Q: What does PET-OMat-S (machine-learned potential) give for K₂MoO₆Ti [P4/mmm]?
A: The bulk elastic modulus is 149 GPa.

Q: What does MACE-MPA-0 (machine-learned potential) give for SSe₂Zn₃ [I4̄m2]?
A: The bulk elastic modulus is 61 GPa.

Task: estimate the PET-OMat-S (machine-learned potential) result for AlCuSe₄Zn₂ [I4̄2m].
Answer: bulk elastic modulus 60 GPa

As measured, HgTe (zincblende, F-43m) has a bulk modulus of 43 GPa.
Task: estimate the PET-MAD-S 1.6+D3(BJ) (machine-learned potential) result for wurtzite HgTe [P63mc].
Answer: bulk elastic modulus 42 GPa

Task: estimate the PET-OMAD-S (machine-learned potential) result for Li₂MgSb [P4/mmm] (on the lattice of Li2MgBi).
Answer: bulk elastic modulus 29 GPa

Q: What does MACE-MPA-0 (machine-learned potential) give for IrMnNbNi [Pmm2]?
A: The bulk elastic modulus is 189 GPa.

Q: What does r²SCAN give for Nb2O5 [Pmmn]?
A: The bulk elastic modulus is 160 GPa.

Q: What does AM05 give for CuAu-type As₂GaIn?
A: The bulk elastic modulus is 58 GPa.